DFT results

Q: What does hybrid DFT (HSE06) give for orthorhombic Zr3CoGe2 [Pnma]?
A: The density of states within about 0.4 eV of the Fermi energy is 0.466 states/eV per atom.

Task: estimate the hybrid DFT (HSE06) result for a neutral S vacancy (6-fold site) in LiSbS2 [R-3] (48-atom cell).
Answer: computed maximum bandgap in the neighbourhood of the Fermi energy 1.466 eV and computed energy gap between occupied and unoccupied states 1.466 eV

Task: estimate the r²SCAN+SOC result for the orthorhombic BiInSe3(100) surface [Pnma] (t_film = 9.8 Å) (remark: doubtful: it includes the strain energy of another functional's geometry).
Answer: surface formation energy 0.29 J m⁻²

Q: What does hybrid DFT (HSE06) give for the cubic InNiGe(110) surface [F-43m] (t_film = 10.4 Å)?
A: The work function φ is 4.47 eV.

Q: What does SCAN+rVV10 give for the tetragonal Nb5S2(110) surface [I4/mmm] (t_film = 4.7 Å)?
A: The density of states within about 0.2 eV of the Fermi energy is 0.993 states/eV per atom.

Q: What does hybrid DFT (HSE06) give for Cl-site Te (TeCl) in tetragonal Cs2SnCl4Br2 [I4/mmm] (site fraction 1/16)?
A: The energy of substitution is 2.70 eV.

Q: What does hybrid DFT (HSE06) give for the tetragonal Ba4InO(001) surface [I41/a] (t_film = 4.5 Å)?
A: The computed band gap Eg is 0.00 eV.

Task: estimate the r²SCAN+rVV10 result for Zr5Ti3Co2Ag6 [I4mm].
Answer: computed band gap Eg 0.00 eV

Task: estimate the DFT (LDA) result for a neutral H interstitial in In5Al2N2P5 [Imm2] (28-atom cell).
Answer: computed energy gap between occupied and unoccupied states 0.000 eV

Task: estimate the DFT (LDA) result for a neutral Te vacancy (VTe) (site 4 of 6) in trigonal HfZrPtTe6 [P3m1] (supercell of 36 atoms).
Answer: density of states within about 0.4 eV of the Fermi energy 0.357 states/eV per atom

Task: estimate the hybrid DFT (HSE06) result for the (001) surface of Ta5NbW6 [Immm] (20.4 Å film).
Answer: work function φ 4.96 eV

Q: What does DFT (r2SCAN) give for monoclinic Hg3Zn2Se2Te3 [Cm]?
A: The closest atom–atom distance is 2.473 Å.